First-principles data

Zr2ON2 [C2] was studied in r2SCAN meta-GGA, where its dNN(Zr–N) equals 2.04 Å and its dNN(Zr–O) equals 2.08 Å.